We ran Boltzmann equation in r2SCAN+U, with Cd's mass set to 40.1 on the copper cadmium oxide Cu$_3$CdO$_4$ (space group Pm-3n) (temperature: 300, mass of: Cd, mass: 40.1) (remark: without scattering by spins) and found that its lattice thermal conductivity along the b axis at 300 K (BTE, r2SCAN+U) with the atomic mass of one element modified is 10.91 W/m-K and its r²SCAN+U Boltzmann transport lattice thermal conductivity κ$_{lat}$ along c at 300 K with one element assigned a different mass is 10.91 W/m-K.
When stannite CdCu$_2$SiTe$_4$ (space group I-42m) is calculated with r2SCAN, the min. mode Gruneisen parameter at Γ (wavenumbers over 50 cm⁻¹) is -0.10, the mode Grüneisen parameter of the highest-frequency zone-center phonon is 1.25, the dω/dP of the highest-frequency Γ-point mode is 7.88 cm⁻¹ per GPa, the frequency of the highest optical mode at q = 0 neglecting LO–TO splitting is 350 1/cm, the pressure coefficient of the highest-frequency Raman-active mode is 7.88 cm⁻¹ per GPa and the B (hydrostatic compression) is 55 GPa.